DFT results

Gd2Co2I [P-6m2] was studied in r2SCAN meta-GGA (remark: the magnetic order is undecided), where its maximum atomic magnetic moment μ_max equals 7.24 μB, its Js equals 0.00 T and its absolute value of the spin polarization at EF equals 0.0 %. SrCrO4 [P21/c] was studied in r2SCAN+rVV10, where its net magnetization equals 0.00 Bohr magnetons per atom. Be4N12P6S [I-43m] was studied in r2SCAN meta-GGA, where its formation enthalpy equals -0.89 eV per atom. TiN/HfO2/SiO2 (t_HfO2 = 1.8 nm, t_SiO2 = 0.4 nm, O plane with 3 N) was studied in drift-diffusion with the PBEsol barrier (HSE06 oxide band edges), where its Vth equals -0.0243 V and its areal carrier density in the channel equals 15.5 10¹²/cm². Within r2SCAN meta-GGA, orthorhombic perovskite yttrium scandate is found to have a net magnetization of 0.00 Bohr magnetons per atom. Y4Ni4H [P1] (no spin) was studied in r2SCAN meta-GGA, where its formation enthalpy equals -0.39 eV per atom. Within r2SCAN meta-GGA, Al2CoCuPt4 [P4/mmm] is found to have a maximum atomic magnetic moment μ_max of 2.13 μB, a Js of 0.00 T, an absolute value of the spin polarization at EF of 0.0 % and an energy change from FM to the most stable non-FM ordering of -22 meV per magnetic atom. RhSi2(1 1 1) surface [Fm-3m] was studied in DFT (PBE), where its WF equals 4.96 eV.